DFT results

crystal & symmetry & case & functional & remark & conduction-band effective mass [m_0] \\
\hline
HgCd$_2$Mg$_3$Se$_6$ & P3m1 & - & PBEsol & - & 0.09 \\
TiCaSrO$_4$ & Cmcm & - & r²SCAN & doubtful & 0.64 \\
Sr2Sc2O5 & P4/mmm & -1% uniaxial strain along [100] & PBEsol & - & 0.74 \\
IrBiS & P213 & -3.6% uniaxial strain along [001] & r²SCAN & - & 0.41 \\
C$_{14}$H$_4$S$_{12}$ & P$\bar{1}$ & - & r²SCAN+D3(BJ)-ATM & - & 2.49 \\
Nb$_4$Ca$_2$Ba$_3$O$_{15}$ & P3m1 & - & PBEsol & - & 0.80 \\
COSe & R3m & +4.5% biaxial strain parallel to (10$\bar{1}$0), zero out-of-plane strain & r²SCAN+D3(BJ) & doubtful & 1.68 \\
AsIn$_2$AlO$_6$ & R3 & - & r²SCAN & - & 1.37 \\
PbBiF$_7$ & P$\bar{1}$ & - & rVV10 & - & 1.07 \\
LiICl$_2$ & P6$_3$/mmc & - & HSE06 & - & 0.53 \\
AlTlCs$_2$Cl$_6$ & Fm$\bar{3}$m & -1.5% isotropic strain within the (111) plane & TASK & doubtful & 0.46 \\
CdZrO3 & Pnma & - & SOGGA & - & 0.35 \\
Sn$_2$MgPbSeS$_3$ & Cm & fixed PbCdSn$_2$SeS$_3$ cell & PBEsol & doubtful & 0.29 \\
t-HfO$_2$ & - & - & r²SCAN & - & 0.88 \\
C$_3$H$_{12}$BN & R3m & at a pressure of 3 GPa & PBEsol+D3(BJ)+SOC & - & 1.33 \\
NbLaPb$_2$O$_6$ & C2/m & - & r²SCAN & - & 0.38 \\
Al$_2$GaAs$_3$ & P3m1 & +3.6% biaxial strain parallel to (0001), zero out-of-plane strain & r²SCAN & - & 0.08 \\
InScZnO4 & R3m & +2% biaxial strain in the (0001) plane, other dimensions held & revTPSS & - & 0.24 \\
CdCu$_2$SiTe$_3$S & Pc & - & PBEsol & - & 0.09 \\
S$_2$As$_2$O$_9$ & P2$_1$/c & - & HSE06+D3(BJ) & - & 1.43 \\
Sr$_6$AsP$_2$At$_3$ & C2/c & - & r²SCAN & doubtful & 0.45 \\
Mg2AlBiO6 & R3 & +0.8% biaxial strain in the (0001) plane & PBEsol & - & 0.37 \\
ScB$_3$N$_4$ & Amm2 & - & MS1 & - & 0.83 \\
BaSr3SeTe3 & Amm2 & +2% biaxial strain in the (010) plane, other dimensions held & LDA & doubtful & 0.33 \\